When GaB2NP2 (space group P3m1) is calculated with TASK, the calculated E_gap is 1.52 eV.

When SnCd₃S₃Se (space group R3m, No. 160) is calculated with HSE06 (remark: doubtful), the calculated E_gap is 0.44 eV.